DFT results

At the r²SCAN+U shifted to the HSE06 gap level, RbK2Mn2F7 (I4/mmm) shows a refractive index at long wavelengths of 1.46, an electronic permittivity of 2.14, a refractive index at 589 nm of 1.47, a birefringence at long wavelengths of 0.001, a birefringence at 589 nm of 0.002 and a Abbe number of 79.

At the r2SCAN meta-GGA level, monoclinic Zn2Pd2Sc (C2/m) shows an interband ε2 (0.5 eV) of 46, an interband ε2 (0.75 eV) of 40, an interband ε2 (1 eV) of 34, an interband ε2 (1.25 eV) of 31, an interband ε2 (1.5 eV) of 26 and an interband ε2 (2 eV) of 15.

According to r²SCAN shifted to the HSE06 gap, rhombohedral WSc6O12 (R-3) has a refractive index at 589 nm (across c) of 2.19 and a refractive index at 589 nm (along c) of 2.15.

At the r²SCAN+U+rVV10 level, triclinic MnC4H4O4·4H2O (P-1) shows a bulk modulus of 36 GPa.

At the r2SCAN meta-GGA level, tetragonal WTi2Si2 (P4/mbm) shows a permittivity at 633 nm (ε1) of 3.8 and a permittivity at 633 nm (ε2) of 19.

At the r2SCAN meta-GGA level, cubic Pt4LaSi12 (Im-3) shows an interband ε2 (3 eV) of 17 and an interband ε2 (5 eV) of 9.5.

According to r2SCAN meta-GGA, orthorhombic GaIrMg (I212121) has an interband ε2 (0.5 eV) of 125, an interband ε2 (0.75 eV) of 68, an interband ε2 (1 eV) of 39, an interband ε2 (1.25 eV) of 24, an interband ε2 (1.5 eV) of 18 and an interband ε2 (2 eV) of 12.

According to r2SCAN meta-GGA, Ti3CoPd2 (P4/mmm) has a bulk modulus of 155 GPa.

According to r²SCAN+rVV10, monoclinic ScCe2Tl3S6 (C2/m) has a hole mass (along b) of 32 m_e and a hole mass (at 2° from a) of 35 m_e.

According to r2SCAN meta-GGA, tetragonal RhVNbTa (P4mm) has a field gradient Vzz (Ta) of 0.50 ×10²¹ V/m², a field gradient's asymmetry (Ta) of 0.00, a quadrupole coupling size (Ta) of 38.5 MHz, a highest NQR line (Ta) of 8.24 MHz, a field gradient Vzz (Nb) of -0.22 ×10²¹ V/m² and a field gradient's asymmetry (Nb) of 0.00.

At the r2SCAN meta-GGA level, cubic PuUTl2O6 (Fm-3m) shows a sizes of spin moments (with spin-orbit coupling, Pu) of 3.36 μB and a net spin moment (with spin-orbit coupling) of 3.82 μB per formula unit.

According to r2SCAN meta-GGA, Mg4In15Ga (P4/mmm) has an electrons per atom (filled shells, In 5s) of 1.3, a band centre from the Fermi level (filled shells, In 5s) of -4.87 eV, an electrons per atom (filled shells, In 5p) of 2.0, a band centre from the Fermi level (filled shells, In 5p) of -3.52 eV, an electrons per atom (filled shells, Ga 4s) of 1.5 and a band centre from the Fermi level (filled shells, Ga 4s) of -4.76 eV.